DFT results

r2SCAN meta-GGA run on ordered Si3.5Ge0.5C3 [Cm, monoclinic], at 4 GPa finished: density of states within about 0.4 eV of the Fermi energy = 0.145 states/eV per atom
r²SCAN+rVV10 run on Ru2B3C [Pmn2_1, orthorhombic] finished: density of states within about 0.4 eV of the Fermi energy = 0.430 states/eV per atom